HSE06 ΔSCF on r2SCAN geometries gives an O atom (neighbours Ga at 1.89 Å (which has 4 O), Ga at 1.91 Å (5 O), Zn at 2.04 Å (4 O), In at 2.42 Å (5 O)) in amorphous InGaZnO4 of low density (5.24 g/cm³) (defect-free, quenched sample 2) (remark: not checked against measurements; a learned potential made the glass) a ΔBE(O 1s) relative to the O mean in the defect-free film of 0.72 eV. r2SCAN + T-matrix and Boltzmann transport gives Zn on Si's site in 4H-SiC (P63mc) (4H polytype, hexagonal (h) Si site, charge -2, no free-carrier scattering, 1e20 defects/cm³) (remark: this method missed its lab check on dopants that give free carriers; the defect's scattering is probably a little low) a mean phonon relaxation rate due to defect scattering at 2 THz of 0.23 ns⁻¹, a mean phonon relaxation rate due to defect scattering at 3 THz of 1.9 ns⁻¹, a mean phonon relaxation rate due to defect scattering at 4 THz of 16 ns⁻¹, a mean phonon relaxation rate due to defect scattering at 6 THz of 270 ns⁻¹, a mean phonon relaxation rate due to defect scattering at 8 THz of 71 ns⁻¹ and a mean phonon relaxation rate due to defect scattering at 12 THz of 89 ns⁻¹. HSE06-D3(BJ) on r2SCAN+rVV10 geometries gives atomic neon (one atom) on free-standing pristine ML 1H-WSe2 (in the van der Waals well) a calculated Eg at Γ (81-atom periodic sheet) of 2.03 eV. r2SCAN-D4//PBE0-D3(BJ) predicts that the gas-phase reaction BH3 → BH2 + H (remark: not checked against measurements) has a bond dissociation enthalpy (BDE) at 298 K of 421.3 kJ/mol. DFT (r2SCAN) predicts that O vacancy with added S near the amorphous SiO2/amorphous InGaZnO4 interface (model 2) (a-InGaZnO4 side of interface 1, d = 0.5 Å) (remark: one site in one model; includes a wider rearrangement of the stack; not checked against measurements) has a binding energy with respect to atomic S (positive = exothermic binding), q = +1 → +1 of 3.82 eV and a binding energy with respect to atomic S (positive = exothermic binding), q = 0 → 0 of 5.48 eV. scalar-relativistic r2SCAN predicts that the manganese–lanthanum neutral-atom pair in isolation (lowest-energy electronic solution found) has a HOMO level at 0.3 Å separation of -4.07 eV, a HOMO level at 0.35 Å separation of -5.92 eV, a HOMO level at 0.4 Å separation of -6.51 eV, a HOMO level at 0.45 Å separation of -2.10 eV, a HOMO level at 0.5 Å separation of -2.21 eV and a HOMO level at 0.6 Å separation of -2.81 eV. DFT (r2SCAN) predicts that Ta at the Σ3 symmetric tilt GB (coherent twin, plane (112), axis [1-10]) in bcc Mo (substitutional at Mo site, 8.22 solute atoms/nm²) (remark: the solute's site lies off the boundary plane) has a minimum Ta-Ta distance of 2.73 Å, a nearest-neighbor Ta-Mo distance (shortest) of 2.81 Å, a Bader partial charge on the Ta solute of 0.46 e and a Δδn (normal expansion, relative to clean GB) of 0.11 Å. RPBE//rev-vdW-DF2 gives Cu(acac) adsorbed on Al-terminated θ-CuAl2(001) precovered with 10.9 O per nm² (1.83 nm² cell, acac: acetylacetonate) (remark: the same calculation in rev-vdW-DF2 missed its lab check on clean surfaces; the surface itself rearranges; a bond is so stretched that an adsorbate may be little more than its pieces; the layer rearranges into a higher form than its reference, and a lower one may exist; an adsorbed state may be short-lived; the layer has a lower arrangement that the search missed) a formation energy taking Cu(s), CH4(g), H2O(g) and H2(g) as the reference states of 6.05 eV.